Crystal, Space group, System, Theory, Remark, Result, experiment
CsAsP2O7, C2, -, DFT-r2SCAN, -, calculated density 3.34 g/cc; formation energy with respect to competing phases 39 meV atom⁻¹; cohesive energy 4.84 eV per atom, -
Mg4VO5, R-3m, -, r2SCAN+U, -, "largest local moment 2.17 Bohr magnetons; magnetisation μ_0M 0.00 T; lowest energy among non-FM spin configurations, referenced to FM -284 meV per magnetic atom", -
ordered GaSb0.5As0.5, Pmn21, -, DFT-HSE06, -, calculated band gap 0.78 eV, "GaSb0.5As0.5 (alloy, F-43m): band gap 0.81 eV"
W5Ta5TiB2(015), Amm2, -, DFT-r2SCAN, -, E_surf 3.54 J m-2, -
HfTe2O6, P21/c, temperature: 300, "Boltzmann equation in PET-MAD, on a structure that the potential relaxed and DFT didn't", -, "proportion of lattice thermal conductivity due to interband phonon tunnelling at 300 K (Boltzmann transport, machine-learned interatomic potential) 31.00 %; four-phonon scattering fraction for heat-carrying phonons at 300 K (BTE, MLIP) 10.0 %; phonon MFP at 50% of cumulative κ_L at 300 K from the Boltzmann transport equation with an MLIP 13.3 nm; phonon thermal conductivity along a at 300 K from the BTE with MLIP force constants 1.65 W/m·K; lattice thermal conductivity κ_b at 300 K from BTE calculations with an ML potential 1.38 W/m·K; κ_L,c(300 K) from MLIP + phonon BTE 1.31 W/m·K", -
ordered LiIn0.5Al0.5, R-3m, -, "r2SCAN, for the best-conducting or the mean polarisation", above a zero of ε1 at 0.52 eV that is too damped to count, first plasmon energy E_p (best-conducting or mean polarisation) 12.37 eV, -
Mo2V3RbO14, Cm, -, DFT-r2SCAN, -, shear modulus of elasticity 22 GPa; E-modulus 57 GPa, -
wurtzite-derived BeSiN2, -, -, DFT-HSE06, -, calculated band gap 6.50 eV, -